Q: What does rev-vdW-DF2 give for BH₂ on Cl-precovered Rh(111) (6.0 Cl/nm²) (surface cell area 1.01 nm²)?
A: The shortest bond from adsorbate B to surface Rh is 2.08 Å, the shortest bond from adsorbate H to surface Rh is 1.63 Å and the longest B-H bond length within the adsorbate is 1.49 Å.